DFT results

When monoclinic Ba2 Bi1 La1 O6 (C2/m, No. 12) is calculated with r2SCAN (remark: has imaginary modes; without LO-TO splitting), the highest-frequency Γ mode without LO–TO splitting is 646 1/cm.
When Rb2HgO2 (I4/mmm) is calculated with r2SCAN, the ion-clamped dielectric constant is 2.95, the phonon contribution to the static permittivity is 3.35, the index of refraction is 1.72, the linear birefringence is 0.215, the electronic zero-frequency reflectivity R(0) is 0.070 and the electronic part of the polarisability (α$_{el}$) is 11.5 Å³ per formula unit.
We ran HSE06 + spin-orbit coupling on electrons in LaZnSbO (P4/nmm) and found that its highest power factor normalised by the relaxation time at 300 K is 3.7 ×10¹⁰ W/(m K² s), its highest power factor normalised by the relaxation time at 600 K is 9.5 ×10¹⁰ W/(m K² s) and its highest power factor normalised by the relaxation time at 900 K is 15 ×10¹⁰ W/(m K² s).
When orthorhombic Co1 Cs1 S3 Tm1 (Cmcm, No. 63) is calculated with r2SCAN+rVV10, the constant-volume specific heat capacity at 298 K is 0.303 J/g·K.
We ran r2SCAN on orthorhombic ordered Ba$_{1.5}$Ca$_{0.5}$Si (Ibam, No. 72) (at 600 K) and found that its ω at 50% κ$_{ph}$ accumulation is 35 1/cm and its ω at 90% κ$_{ph}$ accumulation is 143 1/cm.
When tetragonal lanthanum aluminum germanide (I4$_{1}$md, No. 109) is calculated with HSE06 + spin-orbit coupling, the σ/τ at zero doping and T = 300 K is 35 ×10¹⁸ per Ω m s, the σ/τ at zero doping and T = 600 K is 48 ×10¹⁸ per Ω m s and the σ/τ at zero doping and T = 900 K is 66 ×10¹⁸ per Ω m s.
When holes in the valence band of orthorhombic Br1 In5 S5 (Pmn2$_{1}$, No. 31) is calculated with r2SCAN + spin-orbit coupling, the highest power factor normalised by the relaxation time at 300 K is 5.7 ×10¹⁰ W/(m K² s), the highest power factor normalised by the relaxation time at 600 K is 12 ×10¹⁰ W/(m K² s) and the highest power factor normalised by the relaxation time at 900 K is 17 ×10¹⁰ W/(m K² s).
We ran r2SCAN + spin-orbit coupling on electron transport in monoclinic strontium aluminate (C2, No. 5) and found that its thermoelectric power (TEP) at 600 K with doping of 1e+18 per cubic centimetre is -478 μV/K, its thermoelectric power (TEP) at 600 K with doping of 1e+19 per cubic centimetre is -283 μV/K and its thermoelectric power (TEP) at 600 K with doping of 1e+20 per cubic centimetre is -113 μV/K.
We ran r2SCAN+rVV10 and r2SCAN on monoclinic yttrium(III) telluride (C2/m, No. 12) and found that its α$_{h}$ is 0.945, its hole polaron stabilization energy is 22 meV, its hole polaron effective mass is 0.47 m_0 and its effective longitudinal optical phonon frequency is 23 meV.
When orthorhombic Ag2 Bi1 O3 (Pnn2, No. 34) is calculated with r2SCAN + spin-orbit coupling (remark: The undoped crystal's own electrons and holes change the coefficient by 10 μV/K or more up to 10¹⁹ per cm³ at 900 K, and the second set's often at heavier doping and lower temperature too. Those values hang on the gap, and on giving electrons and holes the same relaxation time. r2SCAN usually makes a gap too narrow. HSE06 gives these bands a gap of 1.50 eV), the intrinsic electron or hole concentration at 600 K is 4e+16 cm^-3 and the intrinsic electron or hole concentration at 900 K is 1.7e+18 cm^-3.
When Y2Se2S (Cmcm) (at 600 K) is calculated with r2SCAN, the a-axis lattice thermal conductivity is 1.7 W/(m K), the κ$_{lat}$ (b axis) is 1.2 W/(m K) and the c-axis lattice thermal conductivity is 0.99 W/(m K).
When ferric vanadate-IV is calculated with r2SCAN+U and HSE06, the centre of the most intense infrared absorption band is 449 1/cm, the integrated molar absorption coefficient of the strongest IR band is 2502 km/mol, the combined IR intensity of all vibrational modes is 11526 km/mol and the highest polar longitudinal optical phonon frequency is 885 1/cm.
When monoclinic gadolinium pyrosilicate (P2$_{1}$/c, No. 14) (at 300 K) is calculated with r2SCAN, the intragrain lattice thermal conductivity along a for a grain size of 100 nm is 3.0 W/(m K), the κ$_{L}$ ∥ b (within one 100 nm grain) is 2.9 W/(m K) and the κ$_{L}$ along c in a single 100 nm grain is 3.2 W/(m K).
When holes in YAg3Te3 (R-3) is calculated with r2SCAN + spin-orbit coupling, the max. power factor/τ (Seebeck magnitude ≥ 100 μV/K, T = 300 K) is 2.1 ×10¹⁰ W/(m K² s).
When electron transport in monoclinic As1 Bi3 Se3 (P2$_{1}$/m, No. 11) is calculated with r2SCAN + spin-orbit coupling (remark: The undoped crystal's own electrons and holes change the coefficient by 10 μV/K or more up to 10¹⁹ per cm³ at 300 K, up to 10¹⁹ at 600 K and up to 10²⁰ at 900 K, and the second set's often at heavier doping and lower temperature too. Those values hang on the gap, and on giving electrons and holes the same relaxation time. r2SCAN usually makes a gap too narrow. HSE06 gives these bands a gap of 0.04 eV), the thermoelectric power (TEP) at 600 K with doping of 1e+18 per cubic centimetre is -43 μV/K, the thermoelectric power (TEP) at 600 K with doping of 1e+19 per cubic centimetre is -93 μV/K, the thermoelectric power (TEP) at 600 K with doping of 1e+20 per cubic centimetre is -137 μV/K and the thermoelectric power (TEP) at 600 K with doping of 1e+21 per cubic centimetre is -61 μV/K.
When BaSn2O3 (C2/c) is calculated with HSE06 + spin-orbit coupling, the Seebeck coefficient S (undoped, DOS scattering, 900 K) is 58 μV/K.
When orthorhombic Ba2 Ca1 O1 Sb2 Sr1 (Immm, No. 71) is calculated with r2SCAN+rVV10, the constant-volume specific heat capacity at 298 K is 0.253 J/g·K.
When holes in the valence band of davanite (K$_{2}$TiSi$_{6}$O$_{15}$) is calculated with r2SCAN + spin-orbit coupling (remark: The holes are so heavy that they may hop rather than move in bands, which the calculation assumes), the thermoelectric power (TEP) at 900 K with doping of 1e+18 per cubic centimetre is 776 μV/K, the thermoelectric power (TEP) at 900 K with doping of 1e+19 per cubic centimetre is 577 μV/K, the thermoelectric power (TEP) at 900 K with doping of 1e+20 per cubic centimetre is 378 μV/K and the thermoelectric power (TEP) at 900 K with doping of 1e+21 per cubic centimetre is 176 μV/K.
We ran r2SCAN on YZnAsO (R-3m) (at 300 K) and found that its Λ$_{median}$ of heat-carrying phonons is 45 nm, its median speed of heat-carrying phonons is 2.8 km s⁻¹ and its median τ$_{ph}$ (heat carriers) is 15 ps.
When Yb4OCl6 (P63mc) (at 300 K) is calculated with r2SCAN, the Λ$_{median}$ of heat-carrying phonons is 16 nm, the median speed of heat-carrying phonons is 1.5 km s⁻¹ and the median τ$_{ph}$ (heat carriers) is 10 ps.
When tetragonal Al1 Ga1 Mg1 O4 (P4$_{1}$22, No. 91) (at 300 K) is calculated with r2SCAN, the Λ$_{median}$ of heat-carrying phonons is 170 nm, the median speed of heat-carrying phonons is 5.0 km s⁻¹ and the median τ$_{ph}$ (heat carriers) is 29 ps.
We ran r2SCAN on rhombohedral Bi1 La3 O6 (R-3, No. 148) and found that its centre of the most intense infrared absorption band is 208 1/cm, its integrated molar absorption coefficient of the strongest IR band is 2699 km/mol, its combined IR intensity of all vibrational modes is 10336 km/mol and its highest polar longitudinal optical phonon frequency is 533 1/cm.
We ran HSE06 + spin-orbit coupling on electron transport in lüneburgite (Mg$_{3}$[BPO$_{4}$(OH)$_{3}$]$_{2}$·6H$_{2}$O) and found that its thermoelectric power (TEP) at 300 K with doping of 1e+18 per cubic centimetre is -409 μV/K, its thermoelectric power (TEP) at 300 K with doping of 1e+19 per cubic centimetre is -218 μV/K and its thermoelectric power (TEP) at 300 K with doping of 1e+20 per cubic centimetre is -71 μV/K.
We ran r2SCAN+U+rVV10 on trigonal Cl9 Cs1 W3 (P-3, No. 147) (at 300 K) and found that its a-axis lattice thermal conductivity is 0.69 W/(m K), its κ$_{lat}$ (b axis) is 0.69 W/(m K) and its c-axis lattice thermal conductivity is 0.57 W/(m K).
We ran r2SCAN on triclinic Bi6 O20 P4 Sr1 (P-1, No. 2) (at 300 K) and found that its κ$_{ph}$ is 1.1 W/(m K), its isotope-pure lattice thermal conductivity (LTC) is 1.1 W/(m K), its κ$_{L}$ at 100 nm grain size is 0.98 W/(m K), its phonon thermal diffusivity D$_{ph}$ is 0.50 mm²/s, its volumetric heat capacity at constant volume is 2.19 MJ/(m³ K) and its anharmonic phonon line width in % of frequency (heat-capacity-weighted average) is 4.1.
We ran r2SCAN+U+rVV10 on low-temperature chromium triiodide (at 600 K) and found that its Λ$_{median}$ of heat-carrying phonons is 12 nm, its median speed of heat-carrying phonons is 1.4 km s⁻¹ and its median τ$_{ph}$ (heat carriers) is 7.4 ps.
We ran r2SCAN on hexagonal As2 Ca1 Ga2 (P6$_{3}$/mmc, No. 194) and found that its vibrational free energy at 50 K is 30 meV per atom, its vibrational free energy at 100 K is 26 meV per atom, its vibrational free energy at 200 K is 7 meV per atom, its vibrational free energy at 298 K is -24 meV per atom, its vibrational free energy at 600 K is -159 meV per atom and its vibrational free energy at 1000 K is -399 meV per atom.
We ran HSE06 on monoclinic F8 In2 Mg1 (C2/m, No. 12) and found that its ion-clamped dielectric constant is 2.22, its index of refraction is 1.49, its linear birefringence is 0.049, its electronic zero-frequency reflectivity R(0) is 0.039 and its electronic part of the polarisability (α$_{el}$) is 9.37 Å³ per formula unit.
We ran r2SCAN+U on neodymium orthoferrite (NdFeO$_{3}$) (at 600 K) and found that its phonon frequency at 50% of cumulative κ$_{lat}$ (grain size 100 nm) is 70 1/cm and its phonon frequency at 90% of cumulative κ$_{lat}$ (grain size 100 nm) is 323 1/cm.
When holes in CdO (Pm-3m) is calculated with r2SCAN + spin-orbit coupling (remark: The undoped crystal's own electrons and holes change the coefficient by 10 μV/K or more up to 10²¹ per cm³ at 300 K, up to 10²¹ at 600 K and up to 10²¹ at 900 K, and the second set's often at heavier doping and lower temperature too. Those values hang on the overlap, and on giving electrons and holes the same relaxation time. r2SCAN can close a real gap. HSE06 gives these bands no gap), the highest power factor normalised by the relaxation time at 300 K is 12 ×10¹⁰ W/(m K² s), the highest power factor normalised by the relaxation time at 600 K is 24 ×10¹⁰ W/(m K² s) and the highest power factor normalised by the relaxation time at 900 K is 27 ×10¹⁰ W/(m K² s).
We ran r2SCAN on LiInMo2O8 (C2/c) and found that its r.m.s. amplitude of vibration of molybdenum parallel to the a axis at 298 K is 0.066 Å, its r.m.s. amplitude of vibration of molybdenum parallel to the b axis at 298 K is 0.066 Å, its rms thermal displacement of Mo atoms parallel to c at 298 K is 0.066 Å, its r.m.s. amplitude of vibration of oxygen parallel to the a axis at 298 K is 0.085 Å, its r.m.s. amplitude of vibration of oxygen parallel to the b axis at 298 K is 0.087 Å and its rms thermal displacement of O atoms parallel to c at 298 K is 0.087 Å.
When rhombohedral Ba3 Mg1 O6 Rh1 (R-3c, No. 167) is calculated with PBEsol+U, the highest polar longitudinal optical phonon frequency is 601 1/cm.